DFT results

Ni(O2)F (C2221) was studied in r2SCAN+U, where its RMS atomic displacement (Ni, a axis, 298 K) equals 0.103 angstrom, its b-axis RMS displacement of Ni at 298 K equals 0.073 angstrom, its square root of the c-axis mean-square displacement (MSD) of Ni at 298 K equals 0.081 angstrom, its RMS atomic displacement (O, a axis, 298 K) equals 0.098 angstrom, its b-axis RMS displacement of O at 298 K equals 0.079 angstrom and its square root of the c-axis mean-square displacement (MSD) of O at 298 K equals 0.090 angstrom.
Within r2SCAN+rVV10, Cu2CdGeTe2Se2 (Fmm2) is found to have an RMS atomic displacement (Ge, a axis, 298 K) of 0.105 angstrom, a b-axis RMS displacement of Ge at 298 K of 0.101 angstrom, a square root of the c-axis mean-square displacement (MSD) of Ge at 298 K of 0.097 angstrom, an RMS atomic displacement (Te, a axis, 298 K) of 0.116 angstrom, a b-axis RMS displacement of Te at 298 K of 0.107 angstrom and a square root of the c-axis mean-square displacement (MSD) of Te at 298 K of 0.108 angstrom.
Within r2SCAN+rVV10, Ag2HgSiTe2Se2 (C2) is found to have an RMS atomic displacement (Se, a axis, 298 K) of 0.140 angstrom, a b-axis RMS displacement of Se at 298 K of 0.142 angstrom and a square root of the c-axis mean-square displacement (MSD) of Se at 298 K of 0.138 angstrom.
Within r2SCAN, Cu2MgSiTeSe3 (Cm) is found to have an RMS atomic displacement (Cu, a axis, 298 K) of 0.134 angstrom, a b-axis RMS displacement of Cu at 298 K of 0.132 angstrom, a square root of the c-axis mean-square displacement (MSD) of Cu at 298 K of 0.136 angstrom, an RMS atomic displacement (Mg, a axis, 298 K) of 0.120 angstrom, a b-axis RMS displacement of Mg at 298 K of 0.119 angstrom and a square root of the c-axis mean-square displacement (MSD) of Mg at 298 K of 0.136 angstrom.
CuGaI3Br (P1) was studied in r2SCAN+rVV10, where its RMS atomic displacement (Cu, a axis, 298 K) equals 0.172 angstrom, its b-axis RMS displacement of Cu at 298 K equals 0.175 angstrom, its square root of the c-axis mean-square displacement (MSD) of Cu at 298 K equals 0.167 angstrom, its RMS atomic displacement (Ga, a axis, 298 K) equals 0.140 angstrom, its b-axis RMS displacement of Ga at 298 K equals 0.143 angstrom and its square root of the c-axis mean-square displacement (MSD) of Ga at 298 K equals 0.132 angstrom.
Nb3SeI3Br4 (P3m1) was studied in r2SCAN+rVV10, where its square root of the c-axis mean-square displacement (MSD) of Nb at 298 K equals 0.101 angstrom, its 298 K rms displacement ⟨u_⊥c²⟩^(1/2) of niobium atoms equals 0.083 angstrom, its square root of the c-axis mean-square displacement (MSD) of Se at 298 K equals 0.097 angstrom, its 298 K rms displacement ⟨u_⊥c²⟩^(1/2) of selenium atoms equals 0.093 angstrom, its square root of the c-axis mean-square displacement (MSD) of I at 298 K equals 0.122 angstrom and its 298 K rms displacement ⟨u_⊥c²⟩^(1/2) of iodine atoms equals 0.096 angstrom.
Within r2SCAN, CdSnGeAsP (P1) is found to have an RMS atomic displacement (Ge, a axis, 298 K) of 0.101 angstrom, a b-axis RMS displacement of Ge at 298 K of 0.105 angstrom, a square root of the c-axis mean-square displacement (MSD) of Ge at 298 K of 0.099 angstrom, an RMS atomic displacement (As, a axis, 298 K) of 0.097 angstrom, a b-axis RMS displacement of As at 298 K of 0.105 angstrom and a square root of the c-axis mean-square displacement (MSD) of As at 298 K of 0.103 angstrom.
Within r2SCAN, Bi2O2S (Pnnm) is found to have an RMS atomic displacement (S, a axis, 298 K) of 0.141 angstrom, a b-axis RMS displacement of S at 298 K of 0.158 angstrom and a square root of the c-axis mean-square displacement (MSD) of S at 298 K of 0.117 angstrom.
Within r2SCAN, SrAg2SiSeS3 (P1) is found to have an RMS atomic displacement (Si, a axis, 298 K) of 0.098 angstrom, a b-axis RMS displacement of Si at 298 K of 0.097 angstrom, a square root of the c-axis mean-square displacement (MSD) of Si at 298 K of 0.099 angstrom, an RMS atomic displacement (Se, a axis, 298 K) of 0.120 angstrom, a b-axis RMS displacement of Se at 298 K of 0.120 angstrom and a square root of the c-axis mean-square displacement (MSD) of Se at 298 K of 0.111 angstrom.
Within r2SCAN+rVV10, GdNHBr (P63mc) is found to have a square root of the c-axis mean-square displacement (MSD) of Gd at 298 K of 0.112 angstrom, a 298 K rms displacement ⟨u_⊥c²⟩^(1/2) of gadolinium atoms of 0.074 angstrom, a square root of the c-axis mean-square displacement (MSD) of N at 298 K of 0.101 angstrom, a 298 K rms displacement ⟨u_⊥c²⟩^(1/2) of nitrogen atoms of 0.088 angstrom, a square root of the c-axis mean-square displacement (MSD) of H at 298 K of 0.120 angstrom and a 298 K rms displacement ⟨u_⊥c²⟩^(1/2) of hydrogen atoms of 0.198 angstrom.
SmBS3 (Pna21) was studied in r2SCAN, where its RMS atomic displacement (Sm, a axis, 298 K) equals 0.099 angstrom, its b-axis RMS displacement of Sm at 298 K equals 0.123 angstrom, its square root of the c-axis mean-square displacement (MSD) of Sm at 298 K equals 0.086 angstrom, its RMS atomic displacement (B, a axis, 298 K) equals 0.104 angstrom, its b-axis RMS displacement of B at 298 K equals 0.102 angstrom and its square root of the c-axis mean-square displacement (MSD) of B at 298 K equals 0.096 angstrom.
Within r2SCAN+rVV10, AgAlP2S6 (C2) is found to have an RMS atomic displacement (Ag, a axis, 298 K) of 0.144 angstrom, a b-axis RMS displacement of Ag at 298 K of 0.142 angstrom, a square root of the c-axis mean-square displacement (MSD) of Ag at 298 K of 0.253 angstrom, an RMS atomic displacement (Al, a axis, 298 K) of 0.093 angstrom, a b-axis RMS displacement of Al at 298 K of 0.094 angstrom and a square root of the c-axis mean-square displacement (MSD) of Al at 298 K of 0.118 angstrom.
Within r2SCAN, BaBiRuO6 (P312) is found to have a square root of the c-axis mean-square displacement (MSD) of O at 298 K of 0.110 angstrom and a 298 K rms displacement ⟨u_⊥c²⟩^(1/2) of oxygen atoms of 0.103 angstrom.
Within r2SCAN+rVV10, SrAg2SiSe3S (P1) is found to have an RMS atomic displacement (Si, a axis, 298 K) of 0.100 angstrom, a b-axis RMS displacement of Si at 298 K of 0.100 angstrom, a square root of the c-axis mean-square displacement (MSD) of Si at 298 K of 0.101 angstrom, an RMS atomic displacement (Se, a axis, 298 K) of 0.121 angstrom, a b-axis RMS displacement of Se at 298 K of 0.116 angstrom and a square root of the c-axis mean-square displacement (MSD) of Se at 298 K of 0.113 angstrom.
Na2SO4-III was studied in r2SCAN, where its RMS atomic displacement (O, a axis, 298 K) equals 0.141 angstrom, its b-axis RMS displacement of O at 298 K equals 0.134 angstrom and its square root of the c-axis mean-square displacement (MSD) of O at 298 K equals 0.127 angstrom.
Within r2SCAN+rVV10, BaAg2SiSe3S (P1) is found to have an RMS atomic displacement (Ag, a axis, 298 K) of 0.177 angstrom, a b-axis RMS displacement of Ag at 298 K of 0.175 angstrom, a square root of the c-axis mean-square displacement (MSD) of Ag at 298 K of 0.181 angstrom, an RMS atomic displacement (Ba, a axis, 298 K) of 0.115 angstrom, a b-axis RMS displacement of Ba at 298 K of 0.121 angstrom and a square root of the c-axis mean-square displacement (MSD) of Ba at 298 K of 0.113 angstrom.
Within r2SCAN, BaSn2O3 (C2) is found to have an RMS atomic displacement (Ba, a axis, 298 K) of 0.122 angstrom, a b-axis RMS displacement of Ba at 298 K of 0.134 angstrom, a square root of the c-axis mean-square displacement (MSD) of Ba at 298 K of 0.094 angstrom, an RMS atomic displacement (Sn, a axis, 298 K) of 0.115 angstrom, a b-axis RMS displacement of Sn at 298 K of 0.108 angstrom and a square root of the c-axis mean-square displacement (MSD) of Sn at 298 K of 0.119 angstrom.
Within r2SCAN+U, BiMn3(BO3)4 (C2) is found to have an RMS atomic displacement (B, a axis, 298 K) of 0.072 angstrom, a b-axis RMS displacement of B at 298 K of 0.066 angstrom, a square root of the c-axis mean-square displacement (MSD) of B at 298 K of 0.075 angstrom, an RMS atomic displacement (O, a axis, 298 K) of 0.085 angstrom, a b-axis RMS displacement of O at 298 K of 0.079 angstrom and a square root of the c-axis mean-square displacement (MSD) of O at 298 K of 0.089 angstrom.
Within r2SCAN, Ti3GeO8 (C222) is found to have an RMS atomic displacement (Ti, a axis, 298 K) of 0.063 angstrom, a b-axis RMS displacement of Ti at 298 K of 0.062 angstrom, a square root of the c-axis mean-square displacement (MSD) of Ti at 298 K of 0.063 angstrom, an RMS atomic displacement (Ge, a axis, 298 K) of 0.059 angstrom, a b-axis RMS displacement of Ge at 298 K of 0.058 angstrom and a square root of the c-axis mean-square displacement (MSD) of Ge at 298 K of 0.059 angstrom.
Sr2BiGaSe5 (Cmc21) was studied in r2SCAN+rVV10, where its RMS atomic displacement (Sr, a axis, 298 K) equals 0.094 angstrom, its b-axis RMS displacement of Sr at 298 K equals 0.130 angstrom, its square root of the c-axis mean-square displacement (MSD) of Sr at 298 K equals 0.119 angstrom, its RMS atomic displacement (Bi, a axis, 298 K) equals 0.092 angstrom, its b-axis RMS displacement of Bi at 298 K equals 0.107 angstrom and its square root of the c-axis mean-square displacement (MSD) of Bi at 298 K equals 0.109 angstrom.
ordered CuIn0.75Al0.25Se2 (P1) was studied in r2SCAN, where its RMS atomic displacement (Al, a axis, 298 K) equals 0.101 angstrom, its b-axis RMS displacement of Al at 298 K equals 0.100 angstrom, its square root of the c-axis mean-square displacement (MSD) of Al at 298 K equals 0.102 angstrom, its RMS atomic displacement (Se, a axis, 298 K) equals 0.103 angstrom, its b-axis RMS displacement of Se at 298 K equals 0.104 angstrom and its square root of the c-axis mean-square displacement (MSD) of Se at 298 K equals 0.104 angstrom.
Na2ZnSn2S6 (Fdd2) was studied in r2SCAN+rVV10, where its RMS atomic displacement (Sn, a axis, 298 K) equals 0.108 angstrom, its b-axis RMS displacement of Sn at 298 K equals 0.121 angstrom, its square root of the c-axis mean-square displacement (MSD) of Sn at 298 K equals 0.135 angstrom, its RMS atomic displacement (S, a axis, 298 K) equals 0.133 angstrom, its b-axis RMS displacement of S at 298 K equals 0.138 angstrom and its square root of the c-axis mean-square displacement (MSD) of S at 298 K equals 0.141 angstrom.
Within r2SCAN, Zn4MnSe4S (Imm2) is found to have an RMS atomic displacement (Se, a axis, 298 K) of 0.099 angstrom, a b-axis RMS displacement of Se at 298 K of 0.099 angstrom, a square root of the c-axis mean-square displacement (MSD) of Se at 298 K of 0.101 angstrom, an RMS atomic displacement (S, a axis, 298 K) of 0.104 angstrom, a b-axis RMS displacement of S at 298 K of 0.099 angstrom and a square root of the c-axis mean-square displacement (MSD) of S at 298 K of 0.105 angstrom.
Within r2SCAN+rVV10, ZnMnTeSe (R3m) is found to have a square root of the c-axis mean-square displacement (MSD) of Se at 298 K of 0.123 angstrom and a 298 K rms displacement ⟨u_⊥c²⟩^(1/2) of selenium atoms of 0.120 angstrom.